HSE06 predicts that interstitial Ta in 4H-SiC in P63mc (4H polytype, charge +2, spin 1/2, about Cs symmetry, nucleus: Si with 4 C at 1.84 to 2.01 Å and 1 Ta at 2.51 Å, 2.51 Å from the atom with the most spin, mean of 2 alike) (remark: the isotropic part lacks core polarization) has an isotropic ²⁹Si hyperfine coupling a of 16.0 MHz and an axial ²⁹Si hyperfine coupling b (A∥ = a + 2b) of -1.39 MHz.